First-principles data

According to r2SCAN meta-GGA, SiGe4C [P3m1] (at 6 GPa) has a theoretical energy band gap of 0.00 eV. According to rVV10, the nickel aluminum sulfide NiAl2S4 [#12] (constrained to the NiGa2S4 lattice) has a theoretical energy band gap of 0.35 eV. At the r2SCAN meta-GGA level, AuVO3 [Cm] shows a mean atomic volume of 15.8 Å3/atom. According to HSE06 hybrid DFT, the Au-Cu-Ag compound Au3CuAg2 [#12] ([010] axis strained uniaxially by +3%) has a lowest ω_opt(Γ) (< 0 if imaginary) of 63.44 cm^-1. At the PET-OMat-S (machine-learned potential) level, the La-Y-Ga-Zn compound LaYGa2Zn2 [#164] shows a Hill-averaged shear modulus G_H of 46.83 GPa, a Young's modulus E in the Hill approximation of 113.8 GPa, an elastic stiffness coefficient c11 of 146.1 GPa, an elastic stiffness coefficient c12 of 33.26 GPa, an elastic stiffness coefficient c13 of 40.10 GPa and an elastic stiffness coefficient c33 of 91.79 GPa. At the DFT (PBEsol) level, ordered Sc0.5Al0.5N [#123] shows a lowest ω_opt(Γ) (< 0 if imaginary) of 191.9 cm^-1. According to SevenNet-l3i5+D3(BJ) (machine-learned potential), AlYO2S [#99] has a mean atomic volume of 14.4 Å3/atom. At the HSE06 hybrid DFT level, Zn2CdSeTe2 [#3] ([010] axis strained uniaxially by +1.2%) shows a mean atomic volume of 26.1 Å3/atom. According to r2SCAN meta-GGA, the Nb-Cr compound Nb6Cr [#12] has a lowest ω_opt(Γ) (< 0 if imaginary) of 92.17 cm^-1. At the HSE06 hybrid DFT level, magnesium fluorotitanate [#225] shows a theoretical E_g^dir of 6.936 eV. At the r2SCAN meta-GGA level, the silver scandium tin oxide AgScSnO4 [#82] shows a ΔE_f of -1.89 eV/atom. According to DFT (PBEsol), CMo2 [#164] has a mean atomic volume of 12.3 Å3/atom. At the TPSSh level, Ag3SbS2Te2 [#5] shows a theoretical energy band gap of 0.58 eV. At the LDA+U level, sodium aluminum molybdate [#164] (remark: doubtful) shows an electron effective mass of 2.50 m0. At the DD-r²SCANH level, MgKBO3 [#15] shows a theoretical energy band gap of 8.48 eV. At the HSE06 hybrid DFT level, the silver mercury gallium sulfide AgHg2GaS4 [#121] (+2% biaxial strain parallel to (001)) shows a theoretical energy band gap of 1.16 eV.